Computed values

[DFT-HSE06] CdCeCsSe₃ (#63), point defect Ba_{Cs}, 1 in every 6 substituted (remark: doubtful): calculated maximum bandgap in the neighbourhood of the Fermi energy = 2.794 eV; vs experiment: undoped CdCeCsSe3 (orthorhombic, Cmcm): band gap 2.4 eV
[Hartree-Fock] SnCd₄GeO₈ (#216): calculated maximum bandgap in the neighbourhood of the Fermi energy = 10.73 eV, calculated E_LUMO − E_HOMO = 10.73 eV
[mBEEF] ordered In₀.₄Ga₀.₆As (#8), neutral point defect Gaᵢ, 30-atom supercell: calculated maximum bandgap in the neighbourhood of the Fermi energy = 0.489 eV, calculated E_LUMO − E_HOMO = 0.000 eV; vs experiment: In0.4Ga0.6As (alloy, F-43m): band gap 0.9 eV (polycrystal, direct, n-type, extrapolated to 0 K, optical absorption)
[B3PW91] Al₂GaBAs₄ (#25): calculated maximum bandgap in the neighbourhood of the Fermi energy = 1.813 eV, calculated E_LUMO − E_HOMO = 1.813 eV
[DFT-HSE06] CuAsO₄ (#82), neutral point defect Hᵢ, 24-atom supercell: calculated maximum bandgap in the neighbourhood of the Fermi energy = 2.011 eV, calculated E_LUMO − E_HOMO = 2.011 eV, net spin magnetic moment per cell = 1 Bohr magnetons, maximum local spin moment = 0.769 Bohr magnetons
[HSE06+D3(BJ)] GaIn₇Se₄S₄ (#156), point defect Sb_{S} (site 2 of 4), 1 in every 12 substituted: calculated maximum bandgap in the neighbourhood of the Fermi energy = 0.638 eV, calculated E_LUMO − E_HOMO = 0.000 eV
[DSH] CoRb₅TeO₂ (#123), point defect Cs_{Rb} (10-fold site), 1 in every 20 substituted (remark: doubtful): calculated maximum bandgap in the neighbourhood of the Fermi energy = 1.542 eV
[PBE0@PBE] Mg₂SrN₂ (#99): calculated maximum bandgap in the neighbourhood of the Fermi energy = 2.818 eV, calculated E_LUMO − E_HOMO = 2.818 eV
[DFT-r2SCAN] Sc₅Y₃N₈ (#8), neutral point defect V_{Sc} (site 1 of 5), 32-atom supercell: calculated maximum bandgap in the neighbourhood of the Fermi energy = 0.909 eV, calculated E_LUMO − E_HOMO = 0.000 eV
[LC-ωPBE] TlSe-type In₀.₅Ga₀.₅Te (#140), point defect Rh_{In}, 1 in every 8 substituted (remark: doubtful: the cell isn't fully relaxed): calculated maximum bandgap in the neighbourhood of the Fermi energy = 4.234 eV, calculated E_LUMO − E_HOMO = 4.234 eV, net spin magnetic moment per cell = 2 Bohr magnetons, maximum local spin moment = 1.877 Bohr magnetons
[HISS] NiMg₇O₈ (#123), neutral point defect V_{O} (site 3 of 4), 32-atom supercell (remark: doubtful): calculated maximum bandgap in the neighbourhood of the Fermi energy = 1.993 eV
[TM] scandium aluminate perovskite, point defect Co_{Sc}, 1 in every 8 substituted: calculated maximum bandgap in the neighbourhood of the Fermi energy = 2.337 eV, calculated E_LUMO − E_HOMO = 0.710 eV
[WC] HgCd₂Mg₃Te₆ (#156): calculated maximum bandgap in the neighbourhood of the Fermi energy = 0.567 eV, calculated E_LUMO − E_HOMO = 0.567 eV
[HISS] NbTaMgBa₃O₉ (#156): calculated maximum bandgap in the neighbourhood of the Fermi energy = 5.251 eV, calculated E_LUMO − E_HOMO = 5.251 eV
[GW (G₀W₀@HSE06)] potassium iodate (KIO₃) (#161): calculated maximum bandgap in the neighbourhood of the Fermi energy = 5.358 eV, calculated E_LUMO − E_HOMO = 5.358 eV; vs experiment: KIO3 (P1): optical gap 4.02 eV (single crystal, 298 K, optical absorption edge)
[MS2] Li₁₀N₃Br (#187): calculated maximum bandgap in the neighbourhood of the Fermi energy = 1.736 eV, calculated E_LUMO − E_HOMO = 1.736 eV